Computed values

Calculations on HfTi3Si4 in Pmmm, orthorhombic (ε_[100] = -3%, uniaxial) with r²SCAN yield an a-axis lattice constant of 3.586 Å, a unit-cell edge length b of 4.356 Å, a unit-cell edge length c of 7.708 Å, a D_calc of 5.993 g/cm3, an average nearest-neighbor distance of 2.613 Å and a distance from silicon to the closest atom in its first coordination shell of 2.582 Å. Calculations on BaRu2Ge2 in Fddd, orthorhombic (under biaxial strain of +1.5% in the (010) plane) with r²SCAN yield an a-axis lattice constant of 6.575 Å, a unit-cell edge length b of 10.45 Å, a unit-cell edge length c of 12.81 Å, a D_calc of 7.316 g/cm3, an average nearest-neighbor distance of 2.615 Å and a distance from barium to the closest atom in its first coordination shell of 3.389 Å. With HSE, we obtain for Ba3Be3As2PH3 in R3, rhombohedral an a-axis lattice constant of 7.057 Å, a unit-cell edge length c of 14.93 Å, a D_calc of 4.818 g/cm3, an average nearest-neighbor distance of 1.940 Å, a distance from hydrogen to the closest atom in its first coordination shell of 1.452 Å and a maximum first-shell bond length around hydrogen of 1.452 Å. Calculations on K3NaAu2Sb2 in Pm with GGA-PBEsol yield an a-axis lattice constant of 6.198 Å, a unit-cell edge length b of 6.244 Å, a unit-cell edge length c of 6.651 Å, a D_calc of 5.213 g/cm3, an average nearest-neighbor distance of 3.048 Å and a conventional-cell β of 105.7 °.